hydroxylated α-Al2O3(0001) slab carrying 15.3 bridging OH groups per square nanometer of surface, C atom (in C6H6N; bonded to H and 2 C; one of 5 alike) of the adsorbed product of the step OH* + aniline → NHPh* + H2O, adsorption density 0.73 nm⁻² | PBEsol ΔSCF on r2SCAN+rVV10 geometries (remark: not checked against measurements; the product may have lower forms) | core-level C 1s binding-energy shift (relative to C bonded to H and 2 C in gaseous aniline, C-C 1.39 to 1.40 Å): -1.56 eV
Ta(110) (clean surface), C atom (in C2H5N; bonded to 2 H and N, and to 2 Ta of the surface) of reacted SiMe2(NMe2)2 (split into C4H12NSi (on Ta), C2H5N (on Ta) and H (on Ta)), adsorption density 0.81 nm⁻² | r2SCAN+rVV10 (remark: other products may be lower) | shortest bond length C-H: 1.10 Å | longest bond length C-H: 1.14 Å | bond length C-N: 1.47 Å | shortest bond length C-Ta (to the surface): 2.21 Å | longest bond length C-Ta (to the surface): 2.41 Å | height above the adsorbate-free surface's top heavy atom: 1.7 Å
gaseous Pt(CH3O)2F4 | PBE0-D3(BJ)//ωB97X-D3(BJ) (remark: the singlet is spin-contaminated, so the true gap may be twice this; strong spin-orbit coupling is left out) | energy of the singlet relative to the triplet: 1.7 kJ/mol
reaction Hf(CH3)2Cp2* → Hf(CH2)(CH3)Cp2* + H* on Si-terminated HfSi(210) (axes b < c < a) | rev-vdW-DF2 (remark: this method missed its lab check) | activation barrier from the adsorbed reactant: 0.97 eV | energy of the transition state relative to the gas-phase reactant: -0.31 eV
Si–Si cleavage step in silicon wet etching by aqueous OH⁻ with N(CH3)4⁺ (cluster model SiH(OH)2-SiH3), 3 extra explicit H2O, [preassociated etchant] = 1 M, associative mechanism | LC-ωPBE-D3(BJ)/SMD//B3LYP-D4 (remark: this method missed its lab check; no saddle was found, so a constrained structure stands in for it) | Gibbs energy of the first transition state relative to the separated reactants (Si-O forms, 25 °C): 32.4 kJ/mol
an intermediate of the gas-phase ligand exchange Rh(EtCp)(CO)2 + AlH3 → RhH(CO)2 + AlH2(EtCp), singlet, with both the old and the new bonds | ωB97X-D3(BJ) | Al-C distance (bond that the reaction forms): 2.11 Å | Al-C Mayer bond order (bond that the reaction forms): 0.85
hydroxylated (-111) face of monoclinic-phase ZrO2 bearing 4.5 bridging OH groups per square nanometer, surface Zr atom (bonded to 6 O, and to O of the adsorbate; 1.2 Å below the adsorbate-free surface's top heavy atom) beside intact adsorbed Hf(MeCp)2Me(OMe), adsorption density 0.75 nm⁻² | r2SCAN ΔSCF on r2SCAN+rVV10 geometries (remark: its lab check passed, but had no case like this; its calibration, in a metal, may not carry over; less sure for a transition metal in a compound) | core-level Zr 3d5/2 binding energy (from the vacuum level of the adsorbate-free surface, calibrated to one measured line): 186.44 eV
bare GaAs(110), reaction PH3(g) → PH2* + H* (dissociative adsorption; PH2 goes to the Ga atom and H to the As atom) at two top atoms that face each other across a trough (bare Ga and bare As), 1.35 nm² surface cell | ωB97M-V//r2SCAN+rVV10 (remark: r2SCAN+rVV10 missed its lab check on barriers) | activation barrier (from the adsorbed state): 0.92 eV | transition-state energy (relative to the separated reactants): 0.14 eV | reverse barrier: 0.37 eV
one He atom on free-standing pristine monolayer 1H-MoSe2 | transition-state theory on r2SCAN+rVV10 (remark: not checked against measurements; rough, by a factor of ten or more; no tunnelling) | log10 of the rate of crossing the barrier through the sheet in s⁻¹ (per opening, from the gas at 1 bar, 25 °C): -71.7 | log10 of the prefactor for crossing the barrier through the sheet in s⁻¹ (per opening, from the gas at 1 bar, 25 °C): 5.9 | log10 of the rate of crossing the barrier through the sheet in s⁻¹ (per opening, from the gas at 1 bar, 400 °C): -28.0 | log10 of the prefactor for crossing the barrier through the sheet in s⁻¹ (per opening, from the gas at 1 bar, 400 °C): 6.4
wet-etch step in which aqueous HF and H3O⁺ together break the Ge-O bond of the SiGe oxide model GeF3-OSiH3, 3 extra explicit H2O, [preassociated etchant] = 1 M, associative mechanism | ωB97M-V/C-PCM//B3LYP-D4 (remark: this method missed its lab check; the vibrations don't confirm a saddle) | Gibbs energy barrier at 25 °C (largest rise from the reactants or any minimum reached first): 44.4 kJ/mol | log10 of the Eyring rate per bond in s⁻¹ (25 °C, 1 mol/L of preassociated etchant): 5.0
hydroxylated α-cristobalite SiO2(101) (single silanols, 4.9 OH/nm²), C atom (in C6H18BiClSbSi2; bonded to 3 H and Si; one of 6 alike) of the adsorbed product of the step O-BiCl2* + Sb(SiMe3)3 → O-BiCl(Sb(SiMe3)2)* + SiMe3Cl (earlier: BiCl3 binds at O-H and loses Cl as HCl), adsorption density 0.61 nm⁻² | r2SCAN+rVV10 (remark: the product may have lower forms) | bond length C-H: 1.09 Å | bond length C-Si: 1.87 Å | height above the adsorbate-free surface's top heavy atom: 2.9 Å
alpha-GaN, Li_Ga–As_N pair, energetically preferred configuration in each charge state | HSEsol (remark: not checked against measurements) | lowest principal value of the elastic dipole (positive if it expands the crystal) (charge -2, Fermi level at the valence band top): 19.1 eV | middle principal value of the elastic dipole (positive if it expands the crystal) (charge -2, Fermi level at the valence band top): 19.1 eV | highest principal value of the elastic dipole (positive if it expands the crystal) (charge -2, Fermi level at the valence band top): 22.4 eV
Si2N2O(0 1 0) surface (space group Cmc21), sinoite-type lattice with c < b < a, 16.5 Å slab, relaxed 1×1, split between planes 1.37 Å apart, N termination top and bottom, Si atom 0.38 Å inward of the outermost atom | r²SCAN | outward displacement from the bulk site: -0.21 Å | lateral displacement from the bulk site: 0.23 Å | Bader charge: 2.99 e | shortest Si-N distance: 1.598 Å
hydrogen-free diamond(100) (2×1) symmetric-dimer surface, Cl atom (in CH2AlCl; bonded to Al) of reacted AlMe2Cl (split into CH2AlCl (on C), CH3 (on C) and H (on C)), adsorption density 0.99 nm⁻² | r2SCAN+rVV10 (remark: other products may be lower) | bond length Cl-Al: 2.08 Å | height above the adsorbate-free surface's top heavy atom: 3.5 Å
clean (2×2)-reconstructed InP(111)A surface, reaction Ga(C2H5)3(g) → Ga(C2H5)2* + C2H5* (dissociative adsorption; Ga(C2H5)2 goes to the P atom and C2H5 to the In atom) at two bonded surface atoms (bare In and bare P), 1.80 nm² surface cell | r2SCAN+rVV10 | length of the new Ga-P bond in the product: 2.43 Å | length of the new C-In bond in the product: 2.19 Å
amorphous In-Ga-Zn oxide (In:Ga:Zn = 2:1:2), O atom (of those within 4 Å) whose 1s level changes most at interstitial H (charge -1) | r²SCAN (remark: such values missed their lab check; a learned potential made the glass; some sites aren't minima in HSE06; some sites include a lasting rearrangement of the glass; most sites probably have a lower form) | size of the quadrupole coupling C_Q of ¹⁷O (mean over 28 sites): 3.88 MHz | size of the quadrupole coupling C_Q of ¹⁷O (lowest of 28 sites): 1.98 MHz | size of the quadrupole coupling C_Q of ¹⁷O (highest of 28 sites): 5.91 MHz | scatter (1σ) of the size of the quadrupole coupling C_Q of ¹⁷O (over 28 sites): 1.07 MHz | size of the quadrupole coupling C_Q of ¹⁷O (mean over the 3 sites where it's bonded to 2 In and 2 Zn): 3.27 MHz | size of the quadrupole coupling C_Q of ¹⁷O (mean over the 4 sites where it's bonded to 3 In): 4.40 MHz